First-principles data

* La₃Rh₄Ga₂Si₂ (Immm): r2SCAN meta-GGA elastic tensor component C11 153 GPa, elastic tensor component C12 99.1 GPa, elastic tensor component C13 75.6 GPa, elastic tensor component C22 163 GPa, elastic tensor component C23 97.8 GPa, elastic tensor component C33 161 GPa
* YRuRhGe2 (I-4m2): r2SCAN meta-GGA Ge quadrupolar coupling constant CQ (absolute value) 24.0 MHz, highest ν_NQR(Ge) 3.81 MHz
* Ce₄PaO₁₀ (I4/mmm): r2SCAN meta-GGA Ce 5d projected DOS at the Fermi level (states/eV per Ce atom) 0.025, Ce 4f projected DOS at the Fermi level (states/eV per Ce atom) 2.16, Pa 6d projected DOS at the Fermi level (states/eV per Pa atom) 0.016, Pa 5f projected DOS at the Fermi level (states/eV per Pa atom) 0.11, O 2p projected DOS at the Fermi level (states/eV per O atom) 0.011
* RbPbAs (P3m1): r2SCAN+rVV10 splitting of the top two valence bands 0.54 eV
* AlS (C2/m): r2SCAN+rVV10 electron effective mass along b 0.56 m_0, electron m* at 11° relative to [101̄] 0.60 m_0, electron m* at 26° relative to [101] 1.3 m_0
* MnH₂Cl₂ (C2/m): r2SCAN+U+rVV10 magnetic moment at the Mn site 4.50 μB, magnetic moment at the Cl site 0.08 μB
* RbBeMnS₃ (Cmcm): r2SCAN meta-GGA density of states effective mass for electrons 6.0 m_0, effective density of states in the conduction band at room temperature 3.7e+20 per cm³, energy of the next same-spin conduction band above the lowest conduction band 0.00 eV, hole effective mass 1.3 m_0, hole DOS effective mass 4.5 m_0, effective density of states in the valence band at room temperature 2.4e+20 per cm³
* NbV₃Mo₆ (P1̄): r2SCAN meta-GGA mean Bader charge on niobium atoms 0.33 e, mean Bader charge on vanadium atoms 0.57 e, mean Bader charge on molybdenum atoms -0.34 e